Relaxed structures from a DFT study of interstitial O near the interface of amorphous HfO2 on amorphous InGaZnO4

They can include metastable forms and reference structures, such as a clean host or a free molecule. Learned potentials proposed many of the starting structures, and made any amorphous part.

A periodic cell (Ga20Hf40In20O161Zn20), relaxed in r2SCAN:
261
Lattice="11 0 0 0 11 0 0 0 26.3517" pbc="T T T"
O 7.841 0.899 0.071
O 5.998 8.364 0.114
In 1.726 9.318 0.228
O 4.311 5.71 0.435
O 5.136 0.059 0.476
O 3.409 8.241 0.702
Ga 0.972 4.263 0.818
In 9.479 2.105 0.872
Zn 5.241 1.983 1.028
O 10.595 5.602 1.043
O 0.235 8 1.117
Zn 6.973 7.432 1.579
O 7.602 9.678 1.558
O 7.152 5.34 1.732
In 4.851 9.52 1.827
In 9.701 9.576 1.84
O 0.763 10.3 1.86
In 1.925 1.014 1.956
Zn 7.259 0.522 2.068
O 0.852 2.821 2.091
O 1.923 5.294 2.115
Ga 8.997 5.456 2.224
O 8.818 7.378 2.216
O 3.704 2.106 2.265
In 3.64 6.561 2.267
O 6.673 2.373 2.357
Ga 0.642 6.708 2.444
O 9.264 0.804 2.625
O 9.268 3.625 2.635
O 5.371 7.701 2.794
O 3.218 10.387 2.868
Zn 2.965 3.697 3.014
Zn 6.192 4.141 2.969
O 1.952 7.779 3.151
O 5.861 10.81 3.415
O 4.521 4.837 3.533
Ga 1.611 9.569 3.58
O 10.457 5.92 3.693
Zn 4.251 0.865 3.756
Zn 8.169 2.425 3.837
In 0.128 3.859 3.833
O 10.318 9.278 3.909
O 1.239 0.59 4.114
O 7.676 5.982 4.541
In 9.151 7.573 4.499
In 10.206 0.363 4.588
O 1.999 3.941 4.707
In 5.811 7.172 4.768
Ga 6.866 10.358 4.858
O 6.792 3.265 5.026
O 3.691 6.819 4.966
O 7.323 8.631 4.991
O 8.185 0.677 5.222
O 10.201 2.626 5.204
O 3.761 1.685 5.418
O 2.047 9.407 5.454
In 3.658 4.814 5.6
Ga 7.281 4.804 5.898
In 2.022 0.614 6.1
Zn 5.446 2.158 6.063
Ga 3.008 8.004 6.146
O 6.004 0.077 6.342
O 5.657 5.595 6.347
O 9.933 7.522 6.473
O 10.96 10.748 6.501
O 4.769 8.47 6.727
Zn 0.4 8.801 6.767
Ga 10.655 3.056 6.943
Ga 7.755 0.986 7.081
O 0.087 4.766 7.448
O 8.354 4.901 7.399
O 1.839 7.433 7.431
Ga 4.885 10.145 7.479
O 1.011 1.922 7.623
O 3.289 4.497 7.621
Ga 9.782 6.106 7.583
O 6.481 2.259 7.699
Zn 5.569 6.966 7.741
O 3.148 10.723 7.711
O 9.206 2.174 7.765
Zn 1.748 5.614 8.121
O 8.467 10.606 8.075
In 10.41 0.403 8.447
O 7.214 7.278 8.693
O 0.601 9.551 8.836
In 7.824 3.471 8.923
O 5.75 10.419 9.058
Zn 2.05 2.284 9.166
Ga 4.219 4.536 9.289
O 4.533 6.44 9.281
O 10.277 6.689 9.327
In 7.574 9.2 9.262
Ga 2.381 10.001 9.259
Zn 5.524 1.405 9.437
O 3.958 2.677 9.561
O 6.119 4.477 10.03
O 3.657 8.904 9.979
O 2.408 5.414 10.135
Ga 10.906 8.349 10.071
O 2.178 0.471 10.296
O 7.202 1.964 10.274
O 10.111 0.948 10.414
Ga 3.164 7.155 10.545
O 9.04 3.978 10.586
In 6.354 6.601 10.56
O 9.285 9.053 10.608
Ga 9.649 5.703 10.771
O 1.373 2.764 10.954
O 1.403 7.93 11.075
O 6.499 8.788 11.094
Ga 4.931 9.867 11.07
O 5.097 0.689 11.314
In 8.33 0.655 11.364
Zn 0.667 0.641 11.562
In 3.417 1.841 11.578
O 8.206 6.446 11.613
Zn 6.774 3.349 11.696
Ga 1.719 4.419 11.654
O 0.004 5.226 11.916
O 4.562 6.763 11.892
O 3.525 3.925 12.136
In 9.866 3.253 12.457
In 8.592 8.459 12.556
O 0.295 9.983 12.57
O 4.211 9.435 12.736
O 7.943 2.187 12.886
Ga 4.487 5.233 12.883
Ga 1.067 8.359 12.961
O 8.123 10.523 13.047
O 10.803 1.591 13.203
O 6.215 4.544 13.155
O 2.684 1.039 13.345
O 2.011 6.719 13.442
O 10.401 7.509 13.371
Zn 5.498 8.234 13.396
O 1.208 3.951 13.584
Zn 7.782 5.809 13.717
O 7.198 7.619 13.799
O 9.387 4.624 14.004
Zn 10.283 10.755 13.954
Hf 0.224 5.743 14.13
Zn 3.328 10.34 14.152
Hf 1.464 2.156 14.462
Hf 7.46 1.011 14.633
O 4.26 5.529 14.709
O 1.874 8.895 14.729
O 5.684 2.298 15.059
Hf 2.995 7.151 15.243
O 4.697 8.248 15.235
Hf 5.688 4.265 15.379
O 9.012 10.936 15.416
O 0.714 0.365 15.525
O 8.461 2.406 15.726
O 7.336 5.271 15.731
O 6.11 10.905 15.706
O 1.647 5.673 15.816
O 2.904 2.654 15.854
O 0.126 2.85 15.913
O 10.199 6.041 15.925
O 3.43 10.75 16.067
Hf 9.194 4.306 16.238
Hf 4.55 1.327 16.535
Hf 10.05 1.223 16.591
O 7.546 8.328 16.696
Hf 5.786 9.112 16.688
Hf 1.332 9.769 16.684
O 2.424 7.871 17.119
O 10.839 8.311 17.054
O 5.382 4.255 17.313
Hf 0.62 6.453 17.424
Hf 1.766 3.371 17.486
O 10.862 4.323 17.685
O 5.109 7.43 17.82
O 10.47 10.634 17.817
Hf 9.024 8.886 17.94
O 8.281 4.623 18.007
O 5.879 1.488 18.066
Hf 6.646 6.071 18.074
O 9.328 2.024 18.305
O 3.484 2.286 18.277
O 2.264 10.27 18.336
O 2.098 5.176 18.548
O 5.104 9.916 18.523
O 7.965 10.486 18.55
O 1.044 1.925 18.581
O 8.071 7.279 18.958
Hf 3.518 8.514 18.985
Hf 5.26 3.232 19.191
O 10.579 6.149 19.227
Hf 9.755 3.833 19.348
Hf 9.62 0.471 19.639
O 5.747 5.337 19.618
Hf 6.278 0.195 19.735
Hf 2.56 0.862 19.659
O 1.625 7.795 19.652
O 9.93 8.898 19.897
O 6.904 2.731 20.23
O 4.609 1.296 20.39
Hf 1.313 5.773 20.364
O 0.475 0.172 20.587
Hf 9.237 6.943 20.619
O 4.205 7.587 20.617
O 2.977 9.938 20.602
O 0.431 4.013 20.698
O 8.712 4.953 20.667
O 9.69 2.229 20.765
O 4.097 3.821 20.762
O 8.06 0.183 20.926
Hf 0.771 9.139 21.013
O 2.268 1.964 21.382
O 5.956 9.861 21.406
Hf 4.531 5.705 21.527
O 0.065 7.022 21.696
O 7.908 7.778 21.848
Hf 0.377 2.211 21.888
Hf 7.59 3.68 21.887
O 2.452 5.929 21.985
O 6.35 5.255 22.153
Hf 4.139 2.33 22.324
Hf 4.129 9.222 22.254
Hf 7.874 9.758 22.377
O 10.05 9.544 22.521
O 2.023 8.674 22.567
O 4.041 0.203 22.835
O 6.18 2.482 22.937
O 4.968 7.359 23.079
O 4.082 4.272 23.199
O 8.514 5.294 23.239
O 8.797 2.718 23.281
O 0.625 0.771 23.449
Hf 7.021 6.728 23.456
Hf 1.437 6.958 23.458
O 0.445 3.353 23.552
O 8.498 0.05 23.995
O 7.097 8.8 24.033
O 3.275 2.087 24.295
Hf 9.698 4.237 24.427
Hf 10.399 10.375 24.357
O 10.947 6.02 24.532
O 3.874 9.241 24.529
O 6.097 0.247 24.567
Hf 7.355 1.853 24.551
O 2.858 6.327 24.701
Hf 4.111 0.208 24.88
O 5.857 5.789 24.908
O 0.6 8.588 24.875
Hf 1.216 2.018 25.028
Hf 3.994 4.315 25.175
O 8.238 7.041 25.199
Hf 4.497 7.376 25.364
O 8.265 3.345 25.71
O 5.539 3.061 25.787
O 8.641 5.769 25.815
Hf 7.256 9.936 25.793
O 10.755 0.785 25.884
Hf 10.159 7.236 25.944
O 9.333 9.292 25.931
O 10.799 3.309 26.027
O 2.298 3.619 26.049
O 2.36 0.383 26.121
Zn 6.8 4.654 26.287

A periodic cell (Ga20Hf40In20O161Zn20, charge -2), relaxed in r2SCAN:
261
Lattice="11 0 0 0 11 0 0 0 26.3517" pbc="T T T"
O 5.958 8.378 0.041
O 7.883 0.763 0.064
In 1.648 9.294 0.224
O 4.224 5.744 0.407
O 4.84 0.204 0.586
O 3.379 8.276 0.689
In 9.498 2.053 0.856
Ga 1.049 4.229 0.9
Zn 5.212 2.062 1.055
O 10.805 5.605 1.141
O 0.153 8.015 1.076
O 7.584 9.544 1.491
Zn 6.957 7.442 1.586
O 6.988 5.338 1.676
Ga 8.915 5.35 1.698
In 4.857 9.534 1.779
In 1.992 1.011 1.948
In 9.707 9.566 1.85
O 0.788 10.316 1.895
Zn 7.234 0.454 1.952
O 0.847 2.778 2.143
O 8.826 7.219 2.182
O 2.002 5.226 2.253
In 3.62 6.567 2.252
O 3.714 2.147 2.357
O 6.677 2.345 2.363
O 9.262 3.684 2.531
Ga 0.622 6.728 2.456
O 9.222 0.811 2.635
O 5.333 7.705 2.774
Zn 6.183 4.126 2.944
O 3.263 10.386 2.922
Zn 2.971 3.692 3.147
O 1.974 7.812 3.075
O 5.922 10.787 3.384
O 4.568 4.848 3.632
Ga 1.661 9.579 3.573
Zn 4.322 0.852 3.759
Zn 8.19 2.436 3.755
In 0.1 3.967 3.806
O 10.681 6.03 3.917
O 10.225 9.254 3.909
O 1.243 0.558 4.131
In 9.135 7.444 4.431
In 10.205 0.345 4.561
O 7.611 5.917 4.578
In 5.776 7.071 4.724
O 1.956 3.865 4.827
Ga 6.898 10.287 4.836
O 3.657 6.8 5.017
O 7.286 8.544 4.956
O 10.175 2.657 5.145
O 6.852 3.176 5.068
O 8.208 0.596 5.241
O 3.788 1.637 5.437
O 2.009 9.369 5.466
In 3.615 4.795 5.658
Ga 7.245 4.744 5.924
Zn 5.481 2.113 6.042
In 2.02 0.611 6.09
Ga 2.98 7.991 6.19
O 6.022 0.021 6.329
O 5.615 5.514 6.407
O 9.855 7.534 6.486
O 10.949 10.749 6.502
Zn 0.341 8.788 6.71
O 4.731 8.449 6.78
Ga 10.659 3.057 6.88
Ga 7.766 0.955 7.058
O 8.319 4.895 7.428
O 0.048 4.755 7.473
O 1.795 7.434 7.471
Ga 4.879 10.138 7.472
O 1.006 1.93 7.607
Ga 9.749 6.106 7.574
O 6.482 2.209 7.718
O 9.213 2.169 7.733
O 3.227 4.478 7.683
Zn 5.571 6.945 7.731
O 3.143 10.725 7.709
Zn 1.699 5.616 8.145
O 8.465 10.619 8.126
In 10.417 0.417 8.439
O 7.206 7.271 8.701
O 0.584 9.562 8.846
In 7.839 3.437 8.917
Zn 2.055 2.317 9.137
O 5.733 10.403 9.067
Ga 2.365 10.001 9.247
Ga 4.213 4.538 9.305
O 4.531 6.437 9.295
O 10.264 6.684 9.332
In 7.566 9.192 9.265
Zn 5.536 1.398 9.431
O 3.965 2.673 9.566
O 6.118 4.468 10.041
O 3.635 8.902 9.98
Ga 10.896 8.347 10.061
O 2.398 5.427 10.168
O 2.173 0.477 10.285
O 7.209 1.955 10.291
O 10.114 0.962 10.414
O 9.017 3.974 10.608
In 6.353 6.591 10.56
Ga 3.156 7.158 10.553
O 9.277 9.051 10.62
Ga 9.64 5.697 10.773
O 1.382 2.779 10.937
Ga 4.924 9.871 11.046
O 1.385 7.93 11.082
O 6.488 8.781 11.1
O 5.096 0.69 11.31
In 8.344 0.646 11.371
Zn 0.67 0.645 11.556
In 3.413 1.842 11.559
O 8.203 6.447 11.621
Zn 6.793 3.355 11.696
Ga 1.718 4.423 11.67
O 10.989 5.22 11.926
O 4.564 6.759 11.905
O 3.531 3.921 12.145
In 9.865 3.259 12.474
In 8.592 8.459 12.567
O 0.286 9.988 12.571
O 4.198 9.439 12.713
O 7.951 2.184 12.9
Ga 4.499 5.223 12.89
Ga 1.058 8.361 12.961
O 8.128 10.523 13.059
O 10.818 1.6 13.199
O 6.227 4.542 13.165
O 2.683 1.049 13.33
O 2.001 6.714 13.438
O 10.396 7.511 13.391
Zn 5.486 8.223 13.354
O 1.214 3.956 13.586
Zn 7.784 5.81 13.739
O 7.187 7.619 13.799
O 9.389 4.626 14.025
Zn 10.303 10.771 13.968
Hf 0.22 5.742 14.146
Zn 3.335 10.348 14.135
Hf 1.481 2.162 14.472
Hf 7.476 1.024 14.651
O 4.262 5.527 14.714
O 1.879 8.9 14.711
O 5.694 2.308 15.084
Hf 2.994 7.156 15.232
O 4.696 8.246 15.199
Hf 5.69 4.271 15.405
O 9.034 10.956 15.426
O 0.728 0.382 15.518
O 7.345 5.272 15.748
O 6.116 10.907 15.688
O 8.474 2.416 15.752
O 1.648 5.675 15.812
O 2.919 2.664 15.858
O 0.135 2.87 15.908
O 10.207 6.036 15.95
O 3.421 10.77 16.04
Hf 9.206 4.31 16.279
Hf 10.076 1.238 16.616
Hf 4.558 1.329 16.559
Hf 5.805 9.097 16.643
O 7.576 8.337 16.656
Hf 1.357 9.784 16.682
O 10.867 8.315 17.029
O 2.445 7.877 17.101
O 5.386 4.275 17.33
Hf 0.647 6.466 17.437
Hf 1.776 3.368 17.502
O 10.851 4.292 17.729
O 5.136 7.444 17.803
O 10.504 10.627 17.797
Hf 9.046 8.887 17.911
O 8.281 4.621 18.043
O 5.925 1.535 18.051
Hf 6.646 6.072 18.089
O 9.331 1.997 18.333
O 3.504 2.287 18.284
O 2.291 10.27 18.328
O 5.099 9.957 18.416
O 1.062 1.883 18.527
O 2.107 5.184 18.541
O 7.992 10.483 18.504
O 8.078 7.294 18.944
Hf 3.542 8.527 18.998
Hf 5.311 3.249 19.235
O 10.586 6.178 19.205
Hf 9.728 3.805 19.399
O 5.754 5.359 19.626
O 1.64 7.803 19.621
Hf 6.295 0.175 19.664
Hf 9.665 0.434 19.655
Hf 2.592 0.852 19.672
O 9.93 8.935 19.868
O 6.981 2.863 20.264
O 4.677 1.317 20.377
Hf 1.32 5.79 20.366
O 0.555 0.159 20.538
Hf 9.257 6.958 20.599
O 4.215 7.563 20.598
O 3.064 9.95 20.585
O 0.449 4.018 20.664
O 9.764 2.179 20.776
O 4.135 3.814 20.791
O 8.786 4.97 20.771
O 8.048 0.206 20.883
Hf 0.795 9.151 21.018
O 5.96 9.815 21.202
O 2.305 1.966 21.381
Hf 4.516 5.714 21.572
O 0.071 7.043 21.668
Hf 0.418 2.25 21.919
O 7.961 7.768 21.865
Hf 7.577 3.754 22.004
O 2.425 5.91 21.994
O 6.356 5.338 22.174
Hf 4.218 9.221 22.292
Hf 7.828 9.742 22.282
Hf 4.18 2.315 22.355
O 10.109 9.594 22.436
O 2.075 8.663 22.516
O 4.162 0.199 22.843
O 6.204 2.461 22.979
O 4.839 7.287 23.088
O 4.101 4.263 23.226
O 8.817 2.728 23.321
O 0.66 0.785 23.413
O 8.409 5.304 23.417
Hf 6.991 6.85 23.52
Hf 1.401 6.986 23.471
O 0.445 3.39 23.573
O 6.567 9.005 23.688
O 8.462 10.911 23.953
O 3.268 2.059 24.283
Hf 10.447 10.368 24.308
O 10.875 6.063 24.503
O 3.784 9.254 24.537
Hf 7.392 1.748 24.584
Hf 9.661 4.265 24.556
O 2.786 6.313 24.705
O 6.08 0.229 24.758
O 0.604 8.62 24.789
Hf 4.089 0.204 24.935
O 5.867 5.884 24.94
O 8.307 7.805 24.864
Hf 1.205 2.046 25.029
Hf 3.977 4.332 25.208
Hf 4.419 7.401 25.356
Hf 7.415 9.7 25.623
O 10.696 0.865 25.773
O 5.506 3.126 25.818
O 8.226 3.214 25.75
Hf 9.983 7.253 25.877
O 9.522 9.49 26.045
O 2.256 0.376 26.092
O 10.83 3.339 26.078
O 2.338 3.559 26.106
O 8.799 5.584 26.112
Zn 6.848 4.689 26.182

A periodic cell (Ga20Hf40In20O161Zn20, charge +1, net moment 1 μB), relaxed in r2SCAN:
261
Lattice="11 0 0 0 11 0 0 0 26.3517" pbc="T T T"
O 7.841 1.002 0.028
O 6.046 8.354 0.134
In 1.732 9.366 0.225
O 5.202 0.06 0.43
Ga 0.941 4.39 0.709
O 4.452 4.768 0.744
O 3.418 8.297 0.701
In 9.441 2.215 0.844
O 10.429 5.667 0.95
O 4.476 6.081 0.854
Zn 5.263 2.009 0.987
O 0.19 8.05 1.097
O 7.629 9.77 1.546
O 7.193 5.485 1.739
Zn 6.993 7.594 1.705
In 4.811 9.596 1.817
O 0.752 10.374 1.827
In 1.914 1.094 1.918
O 1.93 5.504 1.926
In 9.711 9.633 1.855
O 0.922 2.968 2.031
Zn 7.268 0.608 2.053
O 3.716 2.16 2.209
O 6.692 2.489 2.265
Ga 9.001 5.556 2.317
Ga 0.594 6.781 2.389
O 8.822 7.507 2.363
O 9.257 0.901 2.618
O 9.267 3.691 2.638
In 3.53 6.79 2.749
Zn 2.977 3.821 2.85
Zn 6.167 4.227 2.906
O 5.378 7.865 2.915
O 3.184 10.456 2.868
O 1.804 7.886 3.243
O 5.856 10.928 3.386
O 4.519 4.905 3.552
Ga 1.529 9.703 3.617
Zn 4.214 0.953 3.747
O 10.474 5.956 3.662
Zn 8.146 2.501 3.815
In 0.139 3.889 3.813
O 10.371 9.398 3.931
O 1.227 0.687 4.109
In 9.2 7.676 4.549
In 10.192 0.471 4.617
O 2.034 4.118 4.56
O 7.719 6.07 4.58
Ga 6.859 10.461 4.829
In 5.887 7.298 4.874
O 6.77 3.336 4.994
O 3.694 6.878 4.958
O 7.386 8.76 5.022
O 8.171 0.774 5.223
O 10.227 2.691 5.218
O 3.739 1.792 5.41
O 2.078 9.499 5.465
In 3.693 4.806 5.589
Ga 7.29 4.851 5.893
In 2.031 0.673 6.12
Zn 5.445 2.202 6.064
Ga 3.01 8.076 6.148
O 5.976 0.139 6.317
O 5.666 5.663 6.334
O 9.959 7.57 6.504
O 10.969 10.801 6.51
O 4.797 8.495 6.703
Zn 0.415 8.858 6.813
Ga 10.65 3.105 6.97
Ga 7.753 1.026 7.096
O 0.1 4.817 7.443
O 8.362 4.924 7.395
O 1.864 7.476 7.428
Ga 4.901 10.179 7.47
O 1.018 1.973 7.625
O 3.311 4.534 7.601
Ga 9.78 6.14 7.603
O 6.481 2.301 7.692
O 3.162 10.741 7.716
O 9.209 2.207 7.779
Zn 5.558 6.985 7.777
Zn 1.767 5.649 8.115
O 8.467 10.63 8.064
In 10.407 0.433 8.46
O 7.216 7.291 8.699
O 0.606 9.568 8.848
In 7.808 3.503 8.934
O 5.768 10.439 9.04
Zn 2.029 2.299 9.194
Ga 4.212 4.547 9.298
O 4.522 6.459 9.291
O 10.27 6.709 9.346
In 7.575 9.218 9.262
Ga 2.394 10.017 9.267
Zn 5.509 1.411 9.45
O 3.945 2.687 9.564
O 6.109 4.495 10.029
O 3.658 8.919 10.007
O 2.413 5.409 10.127
Ga 10.907 8.368 10.09
O 2.161 0.484 10.298
O 7.188 1.975 10.271
O 10.104 0.954 10.428
O 9.036 3.99 10.588
In 6.347 6.614 10.577
Ga 3.162 7.159 10.564
O 9.279 9.066 10.611
Ga 9.647 5.713 10.79
O 1.347 2.769 10.97
O 1.404 7.917 11.085
O 6.499 8.79 11.094
Ga 4.929 9.853 11.117
O 5.076 0.679 11.318
In 8.313 0.657 11.362
Zn 0.659 0.604 11.577
In 3.401 1.842 11.591
O 8.197 6.45 11.632
Zn 6.772 3.343 11.709
Ga 1.715 4.423 11.657
O 0.009 5.226 11.919
O 4.556 6.759 11.902
O 3.508 3.922 12.148
In 9.879 3.228 12.437
In 8.585 8.452 12.56
O 0.281 9.94 12.57
O 4.231 9.414 12.787
O 7.934 2.169 12.888
Ga 4.477 5.23 12.892
Ga 1.056 8.316 12.975
O 8.082 10.507 13.03
O 10.771 1.546 13.201
O 6.205 4.536 13.152
O 2.637 0.996 13.325
O 10.39 7.479 13.377
O 2.016 6.676 13.451
Zn 5.514 8.241 13.485
O 1.174 3.907 13.594
Zn 7.781 5.798 13.727
O 7.219 7.625 13.852
O 9.389 4.59 13.991
Zn 10.264 10.709 13.954
Hf 0.221 5.713 14.137
Zn 3.274 10.306 14.155
Hf 1.423 2.108 14.458
Hf 7.428 0.958 14.62
O 4.264 5.496 14.723
O 1.848 8.835 14.747
O 5.661 2.241 15.042
Hf 2.992 7.106 15.272
O 4.707 8.196 15.32
Hf 5.69 4.22 15.374
O 8.971 10.868 15.399
O 0.67 0.298 15.526
O 8.432 2.343 15.726
O 7.352 5.204 15.699
O 6.093 10.809 15.71
O 2.879 2.605 15.827
O 1.649 5.628 15.838
O 0.089 2.782 15.926
O 10.201 5.999 15.925
O 3.352 10.711 16.059
Hf 9.199 4.247 16.2
Hf 4.521 1.246 16.491
Hf 10.008 1.14 16.582
Hf 1.298 9.705 16.701
Hf 5.839 9.021 16.763
O 7.514 8.018 16.933
O 2.4 7.822 17.141
O 10.806 8.234 17.141
O 5.381 4.256 17.308
Hf 1.768 3.333 17.461
Hf 0.607 6.385 17.457
O 10.886 4.314 17.658
O 10.463 10.575 17.837
O 5.086 7.378 17.899
O 5.85 1.431 18.009
O 8.314 4.595 17.975
Hf 6.766 6.095 18.108
Hf 9.044 8.724 18.142
O 3.47 2.244 18.233
O 9.332 1.972 18.308
O 2.248 10.211 18.343
O 5.098 9.886 18.521
O 1.026 1.928 18.611
O 2.112 5.117 18.558
O 7.954 10.372 18.564
Hf 3.54 8.461 18.993
Hf 5.228 3.188 19.09
O 8.121 7.15 19.196
Hf 9.823 3.783 19.314
O 10.593 6.079 19.342
Hf 9.647 0.414 19.638
Hf 2.535 0.805 19.63
Hf 6.306 0.212 19.723
O 5.866 5.264 19.677
O 1.666 7.728 19.697
O 9.978 8.833 19.994
O 6.837 2.468 20.128
O 4.543 1.227 20.336
Hf 1.391 5.723 20.386
O 0.481 0.132 20.604
O 8.648 4.774 20.584
O 2.968 9.889 20.617
O 4.125 3.81 20.681
O 0.44 3.984 20.725
O 4.275 7.572 20.652
O 9.664 2.191 20.775
O 8.097 0.131 20.924
Hf 9.264 6.702 20.924
Hf 0.795 9.078 21.048
O 2.248 1.952 21.333
O 5.966 9.898 21.438
Hf 4.696 5.677 21.497
Hf 7.52 3.496 21.705
O 0.181 6.976 21.785
Hf 0.369 2.192 21.859
O 7.857 7.789 21.873
O 2.57 5.899 22.001
Hf 4.116 2.272 22.195
Hf 4.166 9.209 22.235
O 6.502 5.172 22.288
Hf 7.868 9.753 22.401
O 2.09 8.629 22.618
O 10.055 9.506 22.569
O 4.001 0.212 22.817
O 6.142 2.35 22.809
O 8.949 5.668 22.916
O 4.172 4.239 23.058
O 5.076 7.364 23.122
O 8.666 2.899 23.26
O 0.614 0.791 23.447
O 0.357 3.368 23.515
Hf 1.569 6.901 23.473
Hf 7.208 6.69 23.562
O 8.514 0.094 23.98
O 7.244 8.705 24.133
O 3.231 2.161 24.199
Hf 9.692 4.39 24.328
Hf 10.388 10.4 24.351
O 6.132 0.195 24.487
Hf 7.265 1.931 24.543
O 3.952 9.295 24.512
O 0.095 6.006 24.616
Hf 4.146 0.298 24.837
O 2.997 6.257 24.811
O 0.617 8.623 24.884
Hf 1.161 2.059 25.011
Hf 4.026 4.123 24.972
O 5.786 5.748 24.993
O 8.454 6.324 25.319
Hf 4.554 7.482 25.282
O 5.495 2.768 25.547
O 8.224 3.55 25.635
Hf 7.252 9.981 25.79
O 10.741 0.835 25.898
O 2.263 3.681 25.942
Hf 10.156 7.291 25.863
O 9.284 9.245 25.887
O 10.75 3.388 25.969
O 2.386 0.445 26.085
Zn 7.096 5.007 26.231
